- MnCrF5 [C2/c], Cd substituting for Cr, 16.7% Cd: PBEsol total spin magnetic moment of the cell 44 μ_B, largest local magnetic moment (spin contribution) 4.116 μ_B
- Pt₂Sn₃S₁₀ [P-3m1, #164]: vdW-DF calculated widest band gap in the vicinity of the Fermi level 0.522 eV, calculated energy of the lowest unoccupied state relative to the highest occupied state 0.522 eV
- ordered In₀.₅Ga₀.₅P [P-4m2, #115], silicon atom occupying a gallium lattice site (Si_Ga) (site 3 of 3), 1 in 8: r2SCAN (remark: doubtful) total spin magnetic moment of the cell 0.027 μ_B, largest local magnetic moment (spin contribution) 0.004 μ_B
- Mo₅Nb [C2/m, #12]: PET-OMAD-S (machine-learned potential) lowest zone-centre optic mode frequency (negative when imaginary) 165.0 1/cm
- RbBr₂Cl [Cm, #8]: LDA electron effective mass m* 0.74 mₑ
- Ga₄ZnCu₃Ca₂ [P-4m2, #115], neutral gallium-on-copper antisite (Ga_Cu) (5-fold site), 30-atom cell, from the pure elements: HSE06 (remark: doubtful: it includes the strain energy of another functional's geometry) ΔEf -0.2 eV
- CoRh, slab model of the (110) surface, about 9 Å thick ({100} on the underlying cubic axes), with Nb for the outermost Co: PBEsol E_vac − EF 4.8 eV
- ordered GaTe₀.₂₅S₀.₇₅ [P3m1, #156]: HSE06+D3(BJ) calculated widest band gap in the vicinity of the Fermi level 1.031 eV, calculated energy of the lowest unoccupied state relative to the highest occupied state 1.031 eV
- GaIn₂Sc₅N₈ [Cm, #8], neutral indium-site vacancy (V_In) (site 2 of 2), 32-atom cell: HSE06 calculated widest band gap in the vicinity of the Fermi level 1.771 eV, calculated energy of the lowest unoccupied state relative to the highest occupied state 0.000 eV, largest local magnetic moment (spin contribution) 0.357 μ_B
- K2NiF4-type ZnK₂F₄: HSE06 calculated widest band gap in the vicinity of the Fermi level 6.796 eV, calculated energy of the lowest unoccupied state relative to the highest occupied state 6.796 eV
- (010) AuSrSbTe₃ surface [P2₁/m, #11], 4.4 Å film: PBEsol EA 4.1 eV
- InZr₄C₂S [P-6m2, #187], neutral sulfur-on-carbon antisite (S_C), 32-atom cell: HSE06 electronic density of states near the Fermi level (within about 0.4 eV) 0.226 states/eV per atom